{"compound": "a-In-Ga-O (cation ratio In:Ga = 1:1)", "system": "O atom (bonded to 1 In and 2 Ga at 1.87 to 2.25 Å), quenched structure 6, no defects", "method": "r2SCAN with semicore states", "remark": "such values missed their lab check; a learned potential made the glass; the sign means little, as η is near 1", "C_Q (e²qQ/h) of ¹⁷O [MHz]": 3.39}
{"compound": "amorphous oxide with a metal composition of In:Ga:Zn = 2:1:2", "system": "O atom (bonded to 2 In, 1 Ga and 1 Zn; 2.49 Å from the defect) at an O vacancy with one H 3.5 Å away (charge -1; as H on metal; the missing O was bonded to 1 In, 1 Ga and 1 Zn; the metals nearest to the vacant site are Zn at 1.7 Å, In at 1.9 Å, In at 2.4 Å, Zn at 3.3 Å and In at 3.4 Å)", "method": "DFT (r2SCAN)", "remark": "such values missed their lab check; a learned potential made the glass; it may ionize in a larger cell; metals trap two of the electrons, and in HSE06 such forms are almost never as stable as charge +1", "C_Q (e²qQ/h) of ¹⁷O [MHz]": 4.22, "EFG asymmetry parameter η": 0.29}